Computed values

Task: estimate the r2SCAN+U result for RbCuCoO2 (P21).
Answer: atomic volume 18.9 Å3/atom

Task: estimate the HSE06 result for MnTi2O6 (Pbcn).
Answer: atomic volume 9.7 Å3/atom

Task: estimate the r²SCAN result for Y2NF3 (P42/mcm).
Answer: atomic volume 14.0 Å3/atom

Q: What does r²SCAN give for NaSr2AsI2 (P-3m1)?
A: The atomic volume is 35.4 Å3/atom.

Q: What does r2SCAN+U give for Be2V(PO4)2 (P-3c1)?
A: The atomic volume is 10.2 Å3/atom.

Task: estimate the r²SCAN result for MnZr3N5 (P2/m).
Answer: atomic volume 13.4 Å3/atom

Task: estimate the B3LYP result for Ca3TbAlTi3O12 (Pc).
Answer: atomic volume 11.1 Å3/atom

Q: What does r²SCAN give for AuGaHfO3 (C2/c)?
A: The atomic volume is 13.4 Å3/atom.

Task: estimate the r²SCAN result for CaMn2Co5 (P-3m1).
Answer: atomic volume 15.7 Å3/atom

Task: estimate the HSE06 result for CsTlI2Br2 (Pnna).
Answer: atomic volume 52.1 Å3/atom

Q: What does r2SCAN+U+rVV10 give for YFeAsO6 (P21/c)?
A: The atomic volume is 11.4 Å3/atom.

Q: What does r2SCAN+rVV10 give for NbCuAu3As3 (C2/m)?
A: The atomic volume is 17.2 Å3/atom.

Q: What does r²SCAN give for YScMnNiIr (P4/nmm)?
A: The atomic volume is 18.4 Å3/atom.

Q: What does r²SCAN give for Nd2PdPb (P42/mnm)?
A: The atomic volume is 29.1 Å3/atom.

Task: estimate the r2SCAN+rVV10 result for Cu2PSe4F (P-1).
Answer: atomic volume 21.1 Å3/atom

Q: What does r²SCAN give for Mn18Be8AlSi27 (P4mm)?
A: The atomic volume is 10.6 Å3/atom.